Calculated properties

## CrVTi10 in P-62m, (1+1) SL
LDA results
remark: doubtful: it includes the strain energy of another functional's geometry
formation enthalpy: 0.2 eV/atom

## WNi4CoFe2 in P4/mmm, (2+2) SL
PBEsol results
formation enthalpy: 0.0 eV/atom

## LaPdGe2 in Cmcm
AM05 results
remark: doubtful: it includes the strain energy of another functional's geometry
formation enthalpy: -0.9 eV/atom

## AlWTa2 in P4/mmm
HSE06 results
formation enthalpy: -0.2 eV/atom